Compound & Symmetry & System & Method & Result \\
\hline
MgAl2GeO6 & C2/c & - & PBEsol & a 8.759 Å; lattice parameter b 10.21 Å; lattice parameter c 5.550 Å; density ρ 3.652 g cm⁻³; mean nearest-neighbor separation 1.803 Å; conventional unit cell angle β 115.2 degrees \\
Hf2ZrNbN3 & R3m & - & r²SCAN & a 3.192 Å; lattice parameter c 31.28 Å; density ρ 10.53 g cm⁻³; mean nearest-neighbor separation 2.228 Å; minimum atomic pair distance r_min 2.191 Å \\
HfNbCr4 & F-43m & substitutional vanadium on the Cr site, 1 in 16 & r²SCAN & a 6.996 Å; ⟨d⟩ from the doped site to its 6 NNs 2.497 Å; volume change per atom 0.592 % \\
ordered Ga0.6Al0.4P0.4As0.6 & C2 & - & r²SCAN & a 12.49 Å; lattice parameter b 5.588 Å; lattice parameter c 8.830 Å; conventional unit cell angle β 135.0 degrees \\